Q: What does HSE06 on r2SCAN geometries give for an In atom (bonded to 5 O; to 6 O without the defect; 3.15 Å from the defect) at interstitial H (charge -1; as a hydroxyl; nearest metals Zn at 2.4 Å, Zn at 2.4 Å, Zn at 2.6 Å, In at 2.9 Å and In at 3.0 Å) in amorphous 2:1:2 indium-gallium-zinc oxide (remark: such values missed their lab check, which had only other elements; a learned potential made the glass; it may ionize in a larger cell; metals trap two of the electrons, and in HSE06 such forms are almost never as stable as charge +1; includes a lasting rearrangement of the glass)?
A: The ¹¹⁵In NQCC (C_Q) is 257 MHz.